- ScNiZn4 (space group P-6m2), on the lattice of YNiZn4: LDA near-Fermi-level density of states (DOS, window half-width ≈ 0.2 eV) 0.552 states/eV per atom
- Ni2Si3 (space group No. 194), on the lattice of Pt2Si3: PBEsol near-Fermi-level density of states (DOS, window half-width ≈ 0.2 eV) 0.357 states/eV per atom
- Zn2PtSr (space group No. 166): r2SCAN near-Fermi-level density of states (DOS, window half-width ≈ 0.2 eV) 0.462 states/eV per atom, mean carrier speed at the Fermi energy 6.112 10⁵ m/s, unscreened plasma energy averaged over polarisation directions 5.358 eV, ħω_p,ab 6.295 eV, intraband plasma energy for polarisation parallel to the c axis 2.622 eV, bulk resistivity × MFP, directional mean 14.05 10⁻¹⁶ Ω m²
- Ga4AlN4P (space group R3m): PBEsol near-Fermi-level density of states (DOS, window half-width ≈ 0.2 eV) 0.069 states/eV per atom
- GaAl3N3P (space group Cm), +3% biaxial strain in the (010) plane, other dimensions held: LDA near-Fermi-level density of states (DOS, window half-width ≈ 0.2 eV) 0.072 states/eV per atom, E_strain 22.65 meV per atom, average in-plane normal stress (+ tensile, − compressive) 8.851 GPa
- A15 Nb3Si, +0.5% uniaxial strain along [110]: LDA near-Fermi-level density of states (DOS, window half-width ≈ 0.2 eV) 1.292 states/eV per atom, E_strain 0.292 meV per atom, uniaxial stress (tension positive) 1.035 GPa
- Pt2SrBaAs2 (space group No. 164): PBEsol near-Fermi-level density of states (DOS, window half-width ≈ 0.2 eV) 0.691 states/eV per atom, Hill shear modulus 33.01 GPa, Young's modulus (Voigt–Reuss–Hill average) 86.86 GPa, elastic constant C11 160.3 GPa, elastic constant C12 94.48 GPa, elastic constant C13 39.82 GPa
- Hf2Si (dihafnium silicide) (space group No. 140), +2% uniaxial strain along [110], other dimensions held: HSE06 near-Fermi-level density of states (DOS, window half-width ≈ 0.2 eV) 0.338 states/eV per atom, E_strain 6.275 meV per atom, uniaxial stress (tension positive) 5.252 GPa
- SnZrTe4 (space group No. 10): HSE06+D3(BJ) (remark: doubtful) near-Fermi-level density of states (DOS, window half-width ≈ 0.2 eV) 0.268 states/eV per atom
- Pb2Si3C4Ge (space group No. 119), on the lattice of Sn2Si3C4Ge: PBEsol+SOC near-Fermi-level density of states (DOS, window half-width ≈ 0.2 eV) 0.114 states/eV per atom
- CuTaHf (space group No. 129): revTPSS near-Fermi-level density of states (DOS, window half-width ≈ 0.2 eV) 1.242 states/eV per atom
- Rh3AsP (space group No. 24): rev-vdW-DF2 near-Fermi-level density of states (DOS, window half-width ≈ 0.2 eV) 0.517 states/eV per atom
- NbVW2 (space group Fm-3m): vdW-DF-C09 near-Fermi-level density of states (DOS, window half-width ≈ 0.2 eV) 0.717 states/eV per atom, mean carrier speed at the Fermi energy 6.372 10⁵ m/s
- Zn2NiSi (space group No. 139), on the lattice of NiCu2Si: r2SCAN+rVV10 near-Fermi-level density of states (DOS, window half-width ≈ 0.2 eV) 0.335 states/eV per atom, mean carrier speed at the Fermi energy 6.718 10⁵ m/s, largest atomic spin magnetic moment 0.000 Bohr magnetons
- AgCu2AlO4 (space group I-42m): PBEsol+SOC near-Fermi-level density of states (DOS, window half-width ≈ 0.2 eV) 0.380 states/eV per atom, largest atomic spin magnetic moment 0.577 Bohr magnetons, highest atom-resolved orbital moment m_L in absolute value 0.115 Bohr magnetons
- cubic Pt3Zr, +1.5% biaxial strain in the (001) plane: HSE06 near-Fermi-level density of states (DOS, window half-width ≈ 0.2 eV) 0.094 states/eV per atom, E_strain 7.836 meV per atom, average in-plane normal stress (+ tensile, − compressive) 5.048 GPa
- B2 RuAl (space group Pm-3m): r2SCAN near-Fermi-level density of states (DOS, window half-width ≈ 0.2 eV) 0.761 states/eV per atom, mean carrier speed at the Fermi energy 5.813 10⁵ m/s, unscreened plasma energy averaged over polarisation directions 8.049 eV, bulk resistivity × MFP, directional mean 5.536 10⁻¹⁶ Ω m²
- Cu2PtCa (space group No. 160): HISS near-Fermi-level density of states (DOS, window half-width ≈ 0.2 eV) 0.273 states/eV per atom, mean carrier speed at the Fermi energy 8.618 10⁵ m/s
- AgEuSeF (space group No. 129), +3% uniaxial strain along [110], other dimensions held: r2SCAN+SOC near-Fermi-level density of states (DOS, window half-width ≈ 0.2 eV) 1.336 states/eV per atom, largest atomic spin magnetic moment 6.520 Bohr magnetons, highest atom-resolved orbital moment m_L in absolute value 0.175 Bohr magnetons
- TiNbCu3Al (space group Amm2), on the lattice of TiNbRu3Al: LDA near-Fermi-level density of states (DOS, window half-width ≈ 0.2 eV) 0.955 states/eV per atom
- CaPr2S3 (space group P-3m1), on the lattice of CaLu2S3: r2SCAN near-Fermi-level density of states (DOS, window half-width ≈ 0.2 eV) 1.217 states/eV per atom, electron spin polarization in an energy window around E_F 82.48 %, largest atomic spin magnetic moment 2.200 Bohr magnetons
- VNi (space group P21/m), +1.6% uniaxial strain along [010], other dimensions held: PBEsol near-Fermi-level density of states (DOS, window half-width ≈ 0.2 eV) 1.240 states/eV per atom, mean carrier speed at the Fermi energy 2.464 10⁵ m/s, E_strain 3.648 meV per atom, uniaxial stress (tension positive) 6.033 GPa
- In6AgBa (space group No. 123): vdW-DF3-opt2 (remark: doubtful) near-Fermi-level density of states (DOS, window half-width ≈ 0.2 eV) 0.288 states/eV per atom
- Heusler ScPd2Sn (space group Fm-3m), +2% uniaxial strain along [001]: PBEsol near-Fermi-level density of states (DOS, window half-width ≈ 0.2 eV) 0.482 states/eV per atom, mean carrier speed at the Fermi energy 4.856 10⁵ m/s, unscreened plasma energy averaged over polarisation directions 4.356 eV, ħω_p,ab 4.273 eV, intraband plasma energy for polarisation parallel to the c axis 4.516 eV, bulk resistivity × MFP, directional mean 14.08 10⁻¹⁶ Ω m²